DFT results

Q: What does RPBE on rescaled r2SCAN geometries give for one S atom captured by the Ti monovacancy in orthorhombic titanium disilicide (TiSi2) (Fddd) (4 Ti and 6 Si around S, one Si hop giving V_Si + Si_Ti, vacancy E_f included, relative to S in S2(g) and removed Ti in its elemental phase) (remark: not checked against measurements)?
A: The solution energy without ZPE correction is 3.56 eV and the solution energy including r2SCAN zero-point energy is 3.59 eV.

Task: estimate the r2SCAN on r2SCAN+rVV10 geometries result for one NO molecule in amorphous Si4O5N2 (at one cell's lowest site, centred 2.79 Å from the nearest atom of the undisturbed glass, closest contact N to O 2.72 Å) (remark: not checked against measurements; a learned potential made the glass; the search can miss sites where the gas takes an electron or reacts; a structure isn't fully relaxed).
Answer: energy of solution from the gas phase (negative if energetically favourable) 0.04 eV

Q: What does r2SCAN on r2SCAN+rVV10 geometries give for one NH3 molecule in Si28B6P4O75 glass (a borophosphosilicate with Si, B and P in the atomic proportions 14:3:2) (most stable location in one simulation box, center-to-nearest-atom distance in undisturbed glass: 2.17 Å, shortest contact: N···B 1.67 Å) (remark: not checked against measurements; the glass is a bond-switching model)?
A: The energy of solution from the gas phase (negative if energetically favourable) is -0.82 eV.

Task: estimate the RPBE on r2SCAN geometries result for amorphous Ti42C17N41 with one added In atom (geometry-optimized from the largest cavities, site average) (remark: not checked against measurements; a learned potential made the glass).
Answer: solution energy relative to bulk In 1.67 eV

Task: estimate the DFT (r2SCAN) result for an interstitial Si atom in hexagonal tungsten carbide (WC) (P-6m2) (remark: not checked against measurements).
Answer: solution energy of Si relative to bulk Si 5.55 eV

Q: What does rev-vdW-DF2 on r2SCAN+rVV10 geometries give for one H2O molecule in amorphous HfSiO4 (at one cell's lowest site, centred 2.5 Å from the nearest atom of the undisturbed glass, closest contact H to O 1.63 Å) (remark: not checked against measurements; a learned potential made the glass; for the intact gas, which may also react with the glass)?
A: The energy of solution from the gas phase (negative if energetically favourable) is -1.05 eV.

Q: What does RPBE on r2SCAN geometries give for Si substituting for N in cubic titanium nitride (TiN) (Fm-3m) (chemical potentials bounded by the elemental phases or spontaneous vacancy formation, competing compounds not considered) (remark: not checked against measurements)?
A: The Si impurity formation energy in the Ti-rich limit, referenced to bulk Si is 3.86 eV and the Si impurity formation energy in the N-rich limit, referenced to bulk Si is 5.63 eV.

Q: What does r2SCAN+rVV10 on r2SCAN geometries give for a single interstitial Mg atom in a-SiBCN:H with 8% H (q = +2 e, Fermi level in mid-gap, arithmetic mean over the global-minimum sites of the cells) (remark: not checked against measurements; the glass is a bond-switching model; the guest binds to a flaw of the glass in some cells; the glass settled further in some cells)?
A: The solution energy relative to bulk Mg is -0.85 eV and the incorporation energy relative to an isolated Mg atom is -2.67 eV.

Q: What does DFT (r2SCAN) give for amorphous GeSe2 with one added Ru atom (q = +3 e, Fermi level in mid-gap, arithmetic mean over the global-minimum sites of the cells) (remark: not checked against measurements; a learned potential made the glass; the guest binds to a flaw of the glass in some cells; charge or spin leaves the guest in some cells)?
A: The solution energy relative to bulk Ru is 2.22 eV and the incorporation energy relative to an isolated Ru atom is -4.05 eV.

Task: estimate the PBE0-D3(BJ) on r2SCAN+rVV10 geometries result for one HCl molecule in organosilicate glass (SiCOH) with one methyl group to each Si (modelled as Si22C22O33H66) (at one cell's lowest site, centred 2.69 Å from the nearest atom of the undisturbed glass, closest contact H to O 1.84 Å) (remark: not checked against measurements; the glass is a bond-switching model).
Answer: energy of solution from the gas phase (negative if energetically favourable) -0.46 eV

Q: What does r2SCAN+rVV10 give for one Kr atom in H-free amorphous silicon oxycarbide with 9 at.% C (Si42C10O64 model) (at one cell's lowest site, centred 3.46 Å from the nearest atom of the undisturbed glass, closest contacts Kr to O 3.47 Å and Kr to O 3.49 Å) (remark: not checked against measurements; the glass is a bond-switching model)?
A: The energy of solution from the gas phase (negative if energetically favourable) is -0.34 eV and the change in zero-point energy on dissolution is 0.01 eV.

Q: What does DD-PBE0 on r2SCAN geometries give for amorphous InGaZnO4 with one added Sn atom (q = +4 e, Fermi level in mid-gap, arithmetic mean over the global-minimum sites of the cells) (remark: not checked against measurements; a learned potential made the glass)?
A: The incorporation energy relative to an isolated Sn atom is -7.41 eV.

Task: estimate the optB86b-vdW on r2SCAN geometries result for Au substituting for Ni in orthorhombic nickel monosilicide (NiSi) (Pnma) (remark: not checked against measurements).
Answer: Au impurity formation energy, referenced to bulk Au and bulk Ni 1.77 eV

Task: estimate the optB86b-vdW on r2SCAN geometries result for In substituting for Al in tetragonal copper dialuminide (CuAl2) (I4/mcm) (chemical potentials bounded by the elemental phases or spontaneous vacancy formation, competing compounds not considered) (remark: not checked against measurements).
Answer: In impurity formation energy in the Cu-rich limit, referenced to bulk In 0.40 eV and In impurity formation energy in the Al-rich limit, referenced to bulk In 0.64 eV

Q: What does rev-vdW-DF2 on r2SCAN+rVV10 geometries give for one NH3 molecule in amorphous porous organosilicate (SiCOH) with a 2:3 molar ratio of methyl groups to silicon (Si27C18O45H54 structural model) (most stable location in one simulation box, center-to-nearest-atom distance in undisturbed glass: 2.77 Å, shortest contact: H···O 2.31 Å) (remark: not checked against measurements; the glass is a bond-switching model)?
A: The energy of solution from the gas phase (negative if energetically favourable) is -0.42 eV.

Q: What does rev-vdW-DF2 on r2SCAN+rVV10 geometries give for one Xe atom in densified vitreous SiO2 (most stable location in one simulation box, center-to-nearest-atom distance in undisturbed glass: 2.95 Å, shortest contact: Xe···O 3.15 Å) (remark: not checked against measurements; the glass is a bond-switching model)?
A: The energy of solution from the gas phase (negative if energetically favourable) is 0.13 eV.